Computed values

With PBEsol ΔSCF on r2SCAN+rVV10 geometries, we obtain for a surface Hf atom (bonded to 6 O, and to I of the adsorbate; 1.8 Å below the adsorbate-free surface's top heavy atom; one of 2 alike) beside intact adsorbed SiI4 on surface-hydroxylated m-HfO<sub>2</sub>(-111) (2.3 OH_t and 2.3 OH_br per nm²) (at a coverage of 0.76/nm²) (remark: its lab check passed, but had no case like this; partly dissociated, with a bond stretched by over 18%; at best metastable, as a reacted form is lower; less sure for a transition metal in a compound) a binding energy offset of the hafnium 4f7/2 photoemission peak from the substrate's own peak of 0.05 eV.